Simulation summary

In the lab, SnSe (Pnma) shows a work function of 3.9 eV.
Q: What does WC give for a (110)-oriented surface of rock-salt SnSe (film thickness 14.7 Å)?
A: The work function is 4.11 eV.

Task: estimate the DFT-r2SCAN result for K substituting for La (site 1 of 2) in LaY in P3m1 (7.14% K).
Answer: lattice constant a 3.707 Å, lattice constant c 12.02 Å, mean distance from the doped site to its 12 nearest neighbours 3.842 Å and change in volume per atom 1.653 %

Task: estimate the DFT-PBE result for the neutral point defect Te(Mo) (next to 2 Mo, 1 Se and 5 Te) in a sheet of Mo4SSeTe6 (simulation box of 24 atoms) (remark: doubtful).
Answer: work function 4.63 eV

Task: estimate the PBE0@PBE result for Al3PN2 in Cmc21.
Answer: calculated smallest direct gap 4.219 eV

Q: What does PET-MAD-S 1.6 (machine-learned potential) give for a (11-20)-oriented surface of GaInSb2 in P3m1 (film thickness 8.9 Å)?
A: The surface energy is 0.43 J/m2.

Q: What does PBE+D3(BJ) give for the (100) surface of Ga2PSb in Pmn21 (6.2 Å film)?
A: The electron affinity is 4.54 eV.

Q: What does DFT-PBEsol give for the neutral point defect V(Zr) in ZrHfSi2 in Pmn21 (simulation box of 32 atoms)?
A: The density of states within about 0.4 eV of the Fermi level is 0.369 states/eV per atom.

Q: What does DFT-PBE give for the point defect Se(Bi) (next to 3 Ga and 1 In) in Bi2GaIn in R3m (12.5% Se substitution)?
A: The density of states within about 0.4 eV of the Fermi level is 0.203 states/eV per atom.

Task: estimate the DFT-PBE result for the point defect Cd(Zn) (site 1 of 2) in 4H-ZnS (1 out of 16).
Answer: lattice constant a 3.867 Å, lattice constant c 12.66 Å, mean distance from the doped site to its 4 nearest neighbours 2.505 Å and change in volume per atom 1.641 %

Q: What does HSE06@PBE give for the neutral point defect V(O) (next to 1 Ge, 1 O, 1 Si and 1 Sn) in SnGeSi2O8 in Cmm2 (simulation box of 24 atoms)?
A: The calculated widest gap near the Fermi level is 3.575 eV and the calculated gap between filled and empty levels is 3.575 eV.

Q: What does DFT-PBE give for the point defect Zn(Co) in B20 CoSi in P213 (1 out of 16)?
A: The substitution energy is 2.61 eV.

Q: What does vdW-DF2 give for the (110) surface of LiGaSe2 in I-42d (10.4 Å film) (remark: doubtful: it includes the strain energy of another functional's geometry)?
A: The surface energy is 0.46 J/m2.